compound, case, method, remark, energy relative to the polar orthorhombic Pca2_1 phase [meV per formula unit]
"Dy:HfO2 in the antipolar Pbca phase, 6.25 cation% Dy, with compensating V_O on 1.56% of O sites", "stress-free, one quasi-random Hf30Dy2O63 cell", r2SCAN, not checked against measurements, -12.7
"Pbcn-phase Hf0.5Zr0.5O2 with Y and Ta substituting 3.12% and 3.12% of the cations, respectively", "stress-free, one quasi-random Hf15Zr15YTaO64 cell", r²SCAN+rVV10, not checked against measurements, 81.7